First-principles data

Calculations on monoclinic CdMg2Zn2STe4 (Cm, #8) with MACE-MPA-0 (machine-learned potential) yield a compression modulus of 42 GPa.

With HSE12s+SOC, we obtain for hexagonal Ta4Pt3 (P6/mmm, #191) an electronic DOS in a window of about ±0.2 eV centered on the Fermi energy of 0.410 states/eV per atom.